* B1 LaN, (1 0 0)-oriented surface: DFT (r2SCAN) ionization potential 2.97 eV
* Rb2AgVCl6 (P-3m1): hybrid DFT (HSE06) (remark: the magnetic order is undecided) total magnetic moment per atom 0.00 μB/atom
* monoclinic Ba2HgTeO6 (C2/m, no. 12): AFQMC on the volume (with the RPA's size correction) bulk modulus K calculated with AFQMC 103 GPa, AFQMC atomic volume 15.09 A^3/atom, auxiliary-field quantum Monte Carlo correction to the volume -1.6 %
* triclinic CuSeO3 (P-1, no. 2), (0 1 0)-oriented surface: DFT (r2SCAN) ionization potential 6.29 eV
* tetragonal BaNb7O9 (P4/mmm, no. 123): PBEsol+DMFT at 600 K magnetic-ion character at the poorer band edge in DMFT, set to 0 if gapless or if a wide band determines the gap 0.00 %
* orthorhombic LaAsTe (Pnma, no. 62): G0W0 from HSE06 with spin-orbit coupling E_inv (G0W0, negative for inverted bands) 0.62 eV, G₀W₀ margin of the topological class 0.62 eV
* cubic V3Al2C (P4132, no. 213): DFT (r2SCAN) heat of formation -0.47 eV per atom
* orthorhombic GaVO4 (Cmcm, no. 63), ISPIN = 1: DFT (r2SCAN) calculated minimum direct band gap 3.61 eV